With DFT-r2SCAN, we obtain for LaErO3 [Pnma] a bulk elastic modulus of 154 GPa.
With r²SCAN, with independent particles, we obtain for intermetallic MnRh₄Zn₃ [#47] a k (film, λ = 365 nm) of 2.79 and a thin-film refractive index (n) at λ = 365 nm of 2.20.